HSE06 predicts that FeSi-type OsSi has a calculated smallest direct gap of 1.227 eV. When it is measured, the band gap is 0.34 eV (cubic FeSi type, 300 K). r²SCAN predicts that TiGaSi (space group Cmcm) (at 3 GPa) has a unit-cell parameter a of 3.624 Å, a cell length b of 13.44 Å, a cell length c of 3.597 Å, a mass density of 5.522 g/cm3, an average distance from each atom to its closest neighbor of 2.532 Å and a d$_{min}$(Ga–first shell) of 2.554 Å. r2SCAN0 predicts that SrThI$_6$ (space group R-3) has a calculated smallest direct gap of 5.228 eV. TM gives VRuCoSi3 (space group R3m) an electronic DOS in a window of about ±0.2 eV centered on the Fermi energy of 0.672 states/eV per atom. HSE06 gives SiGe (space group P-6m2) (remark: doubtful: it includes the strain energy of another functional's geometry) a formation energy from the elements of 0.0 eV per atom. MACE-MPA-0 (machine-learned potential) predicts that CdIr2Sn2 (space group P-3m1) has a softest optical mode frequency at q = 0 (negative if unstable) of 74.40 cm-1. PBEsol gives Sc$_4$As$_3$S (space group Cmmm) an electronic DOS in a window of about ±0.2 eV centered on the Fermi energy of 0.234 states/eV per atom, a shear modulus (VRH average) of 63.58 GPa, a Young's modulus (Voigt–Reuss–Hill average) of 156.2 GPa, a Poisson's ratio (Hill) of 0.229, a longitudinal sound speed in the polycrystalline material of 6.178 km s⁻¹ and a speed of sound (shear waves, polycrystal) of 3.664 km s⁻¹. PBEsol predicts that Mg$_2$LaAg (space group F-43m) has a volume per atom of 24 A^3/atom.